First-principles data

## Pb4Lu2O7 (space group Ima2), no spin
DFT (r2SCAN) results
mass density: 8.98 g/cc
E$_{coh}$ per atom: 5.27 eV/atom

## Bi$_{3}$TlTe$_{2}$ (space group P-3m1)
r2SCAN+rVV10 results
mass density: 8.81 g/cc
E$_{coh}$ per atom: 2.66 eV/atom

## Na3WSb3Te2O18 (space group P321)
r2SCAN+rVV10 results
mass density: 5.88 g/cc
E$_{compound}$ − E$_{competing}$ phases: 12 meV per atom
E$_{coh}$ per atom: 4.52 eV/atom

## VTiB$_{4}$ (space group P6/mmm)
DFT (r2SCAN) results
mass density: 4.84 g/cc
E$_{compound}$ − E$_{competing}$ phases: 1 meV per atom
E$_{coh}$ per atom: 6.63 eV/atom
density of states at the Fermi level: 0.28 per eV per atom

## Au$_{3}$Y$_{3}$Sb$_{4}$ (space group I-43d)
DFT (r2SCAN) results
mass density: 9.18 g/cc
E$_{compound}$ − E$_{competing}$ phases: -43 meV per atom
E$_{coh}$ per atom: 4.20 eV/atom
measured: density = 9.35 g/cm³ (directly measured density)

## Nb$_{3}$Ca$_{2}$NaN$_{6}$ (space group C2/m)
DFT (r2SCAN) results
mass density: 5.38 g/cc
E$_{compound}$ − E$_{competing}$ phases: 13 meV per atom
density of states at the Fermi level: 0.33 per eV per atom

## InNb$_{5}$ZrSb (space group Pmm2)
r2SCAN+rVV10 results
mass density: 8.67 g/cc
E$_{coh}$ per atom: 5.87 eV/atom
density of states at the Fermi level: 1.245 per eV per atom

## ReRuOs (space group Cmcm)
DFT (r2SCAN) results
mass density: 18.83 g/cc
E$_{compound}$ − E$_{competing}$ phases: -3 meV per atom
E$_{coh}$ per atom: 7.42 eV/atom
density of states at the Fermi level: 0.61 per eV per atom

## HgAgPd$_{2}$ (space group Pmmm)
DFT (r2SCAN) results
mass density: 12.90 g/cc
E$_{coh}$ per atom: 3.05 eV/atom
density of states at the Fermi level: 0.229 per eV per atom

## Hg$_{2}$GeSe$_{4}$ (space group Fddd)
r2SCAN+rVV10 results
mass density: 6.87 g/cc
E$_{compound}$ − E$_{competing}$ phases: 107 meV per atom
E$_{coh}$ per atom: 2.50 eV/atom
measured: Hg2GeSe4 (low-temperature tetragonal, I-4): density = 7.231 g/cm³ (calculated from lattice parameters, X-ray)

## BaSb$_{2}$B$_{2}$O$_{7}$ (space group R32)
r2SCAN+rVV10 results
mass density: 5.25 g/cc
E$_{compound}$ − E$_{competing}$ phases: 12 meV per atom
E$_{coh}$ per atom: 5.68 eV/atom

## Ta$_{3}$ScO$_{6}$ (space group P6$_{3}$22)
DFT (r2SCAN) results
mass density: 9.61 g/cc
E$_{compound}$ − E$_{competing}$ phases: 41 meV per atom
E$_{coh}$ per atom: 7.42 eV/atom

## BeMg$_{18}$CaSe$_{19}$S (space group P3m1)
r2SCAN+rVV10 results
mass density: 4.13 g/cc
E$_{compound}$ − E$_{competing}$ phases: 30 meV per atom
E$_{coh}$ per atom: 3.80 eV/atom

## Nb$_{3}$Al$_{7}$Ga$_{4}$MgO$_{24}$ (space group Cm)
DFT (r2SCAN) results
mass density: 4.54 g/cc
E$_{compound}$ − E$_{competing}$ phases: 33 meV per atom
E$_{coh}$ per atom: 6.08 eV/atom

## Mo$_{2}$LaTlO$_{8}$ (space group I-4)
DFT (r2SCAN) results
mass density: 5.97 g/cc
E$_{compound}$ − E$_{competing}$ phases: 22 meV per atom
E$_{coh}$ per atom: 5.76 eV/atom

## Ga$_{2}$ZnIr (space group P4$_{2}$/mnm)
DFT (r2SCAN) results
mass density: 9.40 g/cc
E$_{compound}$ − E$_{competing}$ phases: -37 meV per atom
E$_{coh}$ per atom: 4.00 eV/atom
density of states at the Fermi level: 0.06 per eV per atom